Co2FeSi (Fm-3m), Sn substituting for Si, 1 in 8
functional: HSE06 hybrid DFT
density of states within about 0.4 eV of the Fermi level: 0.114 states/eV per atom
spin polarisation near the Fermi level: 99.28 %
net spin moment of the cell: 48 μB
largest spin moment on one atom: 3.332 μB

Ba3Sr2Pd (Immm), In-on-Pd substitution (In_Pd), dopant: In, 25%
functional: optB88-vdW
density of states within about 0.4 eV of the Fermi level: 1.111 states/eV per atom

H2CoO2 (P-3m1), sheet, 3 layers
functional: PBEsol+DMFT
largest lasting moment of a d shell in the paramagnet: 2.875 μB
largest instantaneous moment of a d shell: 2.896 μB

YB (Cmcm), (1 0 0) facet, t_film = 8.8 Å
functional: GGA-PBEsol
density of states within about 0.2 eV of the Fermi level: 0.680 states/eV per atom